Computed values

PdPbF6 (R-3m) by HSE12s -> calculated band-gap energy 3.90 eV
Sb2SSeI2 (Pm), 2D sheet, layer count 3 by HISS+SOC -> calculated band-gap energy 1.29 eV
Ca2Ag3In2 (C2/m), (001) surface, 19.6 Å thin film by r²SCAN -> calculated band-gap energy 0.00 eV
BeHg4Te5, (010) film, about 9 Å thick (on the ordered crystal's own axes), with S for the outermost Te by HSE12 -> calculated band-gap energy 1.49 eV
Ba7Sb4O (C2/m) by HSE -> calculated band-gap energy 1.59 eV
NbVMn2, (110) slab, about 10 Å thick, with rhenium in place of the outermost manganese by BEEF-vdW -> calculated band-gap energy 0.00 eV
Pd2InAl (P4/mmm), (110) surface, 4.3 Å thin film by HISS -> calculated band-gap energy 0.00 eV
NaSnF2Br (P2_1/m) by HSE -> calculated band-gap energy 4.10 eV
BiSb2Te4 (R-3m), 2D sheet, layer count 2 by HSE03 -> calculated band-gap energy 0.00 eV
Au3Ag4In2 (C2/m), (001) surface, 8.2 Å thin film by LDA -> calculated band-gap energy 0.00 eV
In8AsP2Sb5 (Cm) by HSE -> calculated band-gap energy 0.00 eV
CsCdBiBr6 (P312), (11-20) surface, 14.5 Å thin film by HSE -> calculated band-gap energy 4.23 eV
IrW3O8 (Immm) by vdW-DF-C09 -> calculated band-gap energy 0.00 eV
InSe, (001) slab, film thickness ~9 Å by LDA -> calculated band-gap energy 0.00 eV
Sc2Se3 (R-3m), 2D sheet, layer number N = 1 by vdW-DF -> calculated band-gap energy 1.59 eV; vs lab value: bulk Sc2Se3 (Fddd): band gap 2.13 eV
FrKCl2 (R-3m) by GGA-PBEsol -> calculated band-gap energy 4.51 eV
PtSSe (Cm) by SCAN+rVV10 -> calculated band-gap energy 0.40 eV
PdPtNi2Si4 (Pm) by HSE -> calculated band-gap energy 0.00 eV
Ta2WMo (P4mm), (110) surface, 9.0 Å thin film by GGA-PBEsol -> calculated band-gap energy 0.00 eV
MnSbTe (P3m1), 2D sheet, layer count 3 by LDA -> calculated band-gap energy 0.00 eV
MoRuGe (P-6m2), (11-20) surface, 4.2 Å thin film by HSEsol+SOC -> calculated band-gap energy 0.00 eV
Ir8Pt (C2/m) by HSE -> calculated band-gap energy 0.00 eV
NbMoRuC (P-6m2), (11-20) surface, 4.5 Å thin film by HSE -> calculated band-gap energy 0.00 eV
Sc4RuAg3 (P4/mmm) by r2SCAN+rVV10 -> calculated band-gap energy 0.00 eV
SbInO3 (R3c) by r²SCAN -> calculated band-gap energy 3.45 eV
Cu2HgSiS2Se2 (Fmm2), (110) surface, 11.1 Å film by r²SCAN -> calculated band-gap energy 0.26 eV
Ba4PbAt4 (C2/m), (110) surface, 9.6 Å film by N12-SX -> calculated band-gap energy 0.89 eV
Al2GeTe (I-42d), (110) surface, 6.3 Å thin film by GGA-PBEsol -> calculated band-gap energy 0.00 eV
Cs3H2F (I4/mmm) by GGA-PBEsol -> calculated band-gap energy 2.42 eV
LiRuO2 (Pnnm) by LAK -> calculated band-gap energy 0.00 eV
Al2NP (Cm), (010) surface, 6.9 Å thin film by HSE -> calculated band-gap energy 2.54 eV
Y2PtTe (R-3m), (10-10) surface, 10.6 Å film by HSE -> calculated band-gap energy 0.00 eV